DFT results

Crystal, Symmetry, System, Method, Remark, Energy of formation [eV]
ordered Ga₀.₂₅Al₀.₇₅As, "P3m1, no. 156", "neutral Ga antisite on the As site (Ga_As) (site 7 of 8), pure-element reservoirs, 64-atom supercell", r²SCAN+D4, doubtful: it includes the strain energy of another functional's geometry, 3.12
TiNbMo₂, "F4̄3m, no. 216", "neutral Nb antisite on the Ti site (Nb_Ti), pure-element reservoirs, 32-atom supercell", MS-B86bl, doubtful: it includes the strain energy of another functional's geometry, -0.16
Sc₂VPt₉, "P4/mmm, no. 123", "neutral interstitial C (Cᵢ), pure-element reservoirs, 24-atom supercell", r²SCAN, doubtful: it includes the strain energy of another functional's geometry, 2.49
ordered Sn₀.₅Ge₀.₂₅Si₀.₂₅O₂, "Imm2, no. 44", "neutral interstitial F (Fᵢ), pure-element reservoirs, 36-atom supercell", PBEsol+D3(BJ), doubtful: it includes the strain energy of another functional's geometry, 1.41
Y2RhSi2, C2/m, "neutral Rh vacancy, 30-atom cell, from the pure elements", PET-MAD-S 1.6 (machine-learned potential), -, 2.69
ordered Sn₀.₂₅Ge₀.₂₅Si₀.₅O₂, "P2/m, no. 10", "neutral vacant Ge site (Va_Ge), pure-element reservoirs, 48-atom supercell", MACE-MPA-0 (machine-learned potential), -, 9.78
Ca₂NiC₂, "P3̄m1, no. 164", "neutral vacant Ni site (Va_Ni), pure-element reservoirs, 30-atom supercell", PBEsol, -, 1.83
Pt₇Cu₂, "P3̄1m, no. 162", "neutral vacant Pt site (Va_Pt) (next to 6 Cu and 6 Pt), 27-atom cell, Pt-rich growth conditions", r²SCAN+SOC, doubtful: it includes the strain energy of another functional's geometry, 1.20
Sc₃Ru₄Si, "P4/mmm, no. 123", "neutral Ru antisite on the Si site (Ru_Si), pure-element reservoirs, 32-atom supercell", SOGGA, doubtful: it includes the strain energy of another functional's geometry, 2.54
Mg5RhAg, P4/mmm, "neutral Rh vacancy, 28-atom cell, from the pure elements", PBEsol, -, 1.70
MnAu₅Zn₂, "Pbam, no. 55", "neutral Mn antisite on the Zn site (Mn_Zn), pure-element reservoirs, 32-atom supercell", r²SCAN+rVV10, doubtful: it includes the strain energy of another functional's geometry, -0.30
MnAt₂, "C2/m, no. 12", "neutral Mn antisite on the At site (Mn_At), 36-atom cell, Mn-rich growth conditions", HSE06, doubtful: it includes the strain energy of another functional's geometry, 3.28
Ti₂V₂CrC₅, "R3m, no. 160", "neutral vacant C site (Va_C) (next to 3 Cr and 3 Ti), pure-element reservoirs, 40-atom supercell", MACE-MPA-0 (machine-learned potential), -, -0.48
Zr5AlSn2, C2/c, "neutral Zr-on-Al antisite, 32-atom cell, from the pure elements", PET-OMat-S (machine-learned potential), -, 1.95
Ru₃PtNi₃Ge₄, "P3m1, no. 156", "neutral interstitial O (Oᵢ), pure-element reservoirs, 33-atom supercell", r²SCAN, doubtful: a reported test of magnetic order or of stability may not show what is said of it, -1.60
Na₂AcBiSe₄, "P2/m, no. 10", "neutral vacant Se site (Va_Se) (next to 1 Ac, 2 Bi and 3 Na), pure-element reservoirs, 32-atom supercell", r²SCAN, -, 2.77
Ca2LaN2, R-3m, "neutral La vacancy, 35-atom cell, from the pure elements", PET-OMat-S (machine-learned potential), doubtful: it includes the strain energy of another functional's geometry, 3.74
IrPt₃, "Pm3̄m, no. 221", "neutral vacant Ir site (Va_Ir), 32-atom cell, Ir-rich growth conditions", r²SCAN+SOC, -, 0.40
Mn₄GeS₈, "R3̄m, no. 166", "neutral vacant S site (Va_S) (3-fold site), pure-element reservoirs, 26-atom supercell", BEEF-vdW, doubtful: it includes the strain energy of another functional's geometry, 1.12
Mo4S5Se3, P3m1, "neutral Mo vacancy (site 4 of 4), 36-atom cell, from the pure elements", MACE-MPA-0+D3(BJ) (machine-learned potential), -, 4.31
TiTaSn₄, "I4/mcm, no. 140", "neutral vacant Ta site (Va_Ta), pure-element reservoirs, 24-atom supercell", r²SCAN, doubtful, 1.17
Sr₂Au₄ZnGe₃, "P4̄m2, no. 115", "neutral Ge self-interstitial (Geᵢ), pure-element reservoirs, 30-atom supercell", MS-PBEl, doubtful: it includes the strain energy of another functional's geometry, 2.13
ordered Sb₂S₁.₅Se₁.₅, "P2₁/m, no. 11", "neutral vacant Sb site (Va_Sb) (next to 5 S and 1 Se), pure-element reservoirs, 40-atom supercell", SevenNet-l3i5+D3(BJ) (machine-learned potential), -, 1.76
Ti₂TaMo₂, "R3̄m, no. 166", "neutral Mo antisite on the Ta site (Mo_Ta), pure-element reservoirs, 35-atom supercell", MACE-MPA-0 (machine-learned potential), -, 0.25
TiAu₈, "I4/mmm, no. 139", "neutral vacant Au site (Va_Au) (next to 11 Au and 1 Ti), 27-atom cell, Au-rich growth conditions", SOGGA11, doubtful: it includes the strain energy of another functional's geometry, 0.69
MgHg3Te4, Pmn21, "neutral Te vacancy (site 3 of 3), 32-atom cell, from the pure elements", r²SCAN, -, 1.56
Ba₂Au₄Ga₃Sn, "P4̄m2, no. 115", "neutral vacant Au site (Va_Au) (site 3 of 3), pure-element reservoirs, 30-atom supercell", LDA, doubtful: it includes the strain energy of another functional's geometry, 1.63
SrLa2HfO6, R3, "neutral Sr vacancy, 40-atom cell, from the pure elements", PBEsol, -, 8.44
ordered In₀.₄Al₀.₆As₀.₆Sb₀.₄, "Imm2, no. 44", "neutral Sb antisite on the Al site (Sb_Al) (site 3 of 3), pure-element reservoirs, 50-atom supercell", AM05, doubtful: it includes the strain energy of another functional's geometry, 1.93
Cs₂ZrO₃, "Cmcm, no. 63", "neutral vacant Zr site (Va_Zr), pure-element reservoirs, 36-atom supercell", SevenNet-l3i5+D3(BJ) (machine-learned potential), -, 14.76
HfPd₅Zn, "P4/mmm, no. 123", "neutral Zn antisite on the Hf site (Zn_Hf), pure-element reservoirs, 28-atom supercell", r²SCAN, -, 2.61
Pb3SnTe4, Cmmm, "neutral Te vacancy (next to 5 Pb and 1 Sn), 32-atom cell, from the pure elements", r²SCAN, -, 2.35